Calculated properties

Calculations on the SnS-type GeSe monolayer (under -1% biaxial strain, relaxed from a polar initial structure) with DFT-LDA (remark: not checked against measurements) yield a 2D stress in the armchair direction (tensile positive) of -0.69 N/m and a σ$_{zigzag}$ (2D, tension positive) of -0.95 N/m.